DFT results

r2SCAN gives Nb7Sn (I4/mmm) ((110) biaxial strain, ε_∥ = +2.4%, ε_⊥ = 0) a mean distance to the nearest neighbour of 2.883 Å, a shortest distance from Nb to its first shell of neighbours of 2.846 Å and a longest distance from Nb to its first shell of neighbours of 3.657 Å.
r2SCAN gives NbVIr10 (C2/m) an elastic Debye temperature of 448.1 K.
PET-OMat-S (machine-learned potential) gives WCoPt6 (Fmmm) a shear modulus (Hill average) of 91.61 GPa, a Young's modulus (Hill average) of 244.5 GPa, a Poisson's ratio (Hill average) of 0.334, a longitudinal speed of sound in a polycrystal of 4.345 km/s, a transverse speed of sound in a polycrystal of 2.168 km/s and an elastic Debye temperature of 293.3 K.
r2SCAN predicts that SrRuCoO6 (P-31m) has a density of states within about 0.4 eV of the Fermi level of 0.421 states/eV per atom, a spin polarisation near the Fermi level of -31.71 % and a largest spin moment on one atom of 1.715 μB.
BEEF-vdW predicts that Ti3WCu3 (R3m) (remark: doubtful: it includes the strain energy of another functional's geometry) has a formation energy of 0.14 eV/atom.
PBEsol gives ordered TiCoCuIn0.5Al0.5 (P-4m2) a volume of 13.3 Å³/atom.
CHGNet 0.3.0 (machine-learned potential) gives Ni2Fe (P2/m) (+1.8% shear strain between [010] and [001]) an energy relative to the unstrained cell of 0.357 meV/atom and a shear stress of 0.582 GPa.
PET-MAD-S 1.6+D3(BJ) (machine-learned potential) gives C5H3I2N (Fmm2) a bulk modulus of 11 GPa.
WC predicts that Sc2CoAs (Amm2) has a density of states within about 0.2 eV of the Fermi level of 0.739 states/eV per atom and a mean Fermi velocity of 2.047 10⁵ m/s.
r2SCAN gives BaAg2SnSSe3 (Cm) an onset of strong absorption (10 per μm) of 1.991 eV, a reflectance at 589 nm of 27.82 %, a refractive index at 589 nm of 3.097, an extinction coefficient at 589 nm of 0.613, a refractive index at 193 nm of 2.039 and an extinction coefficient at 193 nm of 1.782.
GW (G₀W₀@r2SCAN) gives Cd5OTe4 (I-4m2) (-3.6% axial strain along [001] at fixed cross-section) a computed smallest direct gap of 1.488 eV.
PBEsol predicts that Co2RuPd (P21/m) has a lowest optical phonon at the zone centre (negative if imaginary) of 87.49 cm⁻¹.
r2SCAN-L predicts that MnCN2 (P63/mmc) (remark: not the ground state) has a magnetic moment of 1.25 μB/atom.
v2-sregTM gives InBi2Te4 (R-3m) (ordered R-3m structure with 20% unlike-atom pairs) a computed band gap of 0.00 eV.
r2SCAN gives NaRuBiSbO6 (R3) a density of states within about 0.2 eV of the Fermi level of 0.431 states/eV per atom, a spin polarisation near the Fermi level of -100 % and a largest spin moment on one atom of 0.819 μB.
DD-RSH-CAM predicts that Ag3SO4F (P-43m) has a computed smallest direct gap of 5.766 eV.
MACE-MPA-0+D3(BJ) (machine-learned potential) gives ordered BBr1.5I1.5 (Pm) a volume of 37.1 Å³/atom.
SevenNet-0 (machine-learned potential) predicts that Pb2FeTaO6 (P4/mmm) ((110) in-plane biaxial strain of -3.6%) (remark: not the ground state) has a volume of 12.7 Å³/atom.
rVV10 predicts that ordered Sn0.5Ge0.5Se0.5Te0.5 (R3m) has a volume of 29.2 Å³/atom.
LAK predicts that SnCd3SeTe3 (R3m) has a hole mass (harmonic mean over directions) of 1.469 m_e.
r2SCAN gives NbW5Mo (Fmm2) ((001) in-plane biaxial strain of +0.75%) a lattice constant a of 3.202 Å, a lattice constant b of 4.532 Å, a lattice constant c of 31.36 Å, a density of 16.17 g/cm³, a mean distance to the nearest neighbour of 2.734 Å and a shortest distance from W to its first shell of neighbours of 2.724 Å.
PBEsol predicts that ZnP2 (Pna21) has an electron effective mass of 0.48 m_e.
LDA predicts that MnAl (P4/mmm) (-0.75% uniaxial strain along [001]) has a magnetic moment of 1.02 μB/atom.
r2SCAN gives Al3CoNi (P3m1) a computed band gap of 0.00 eV.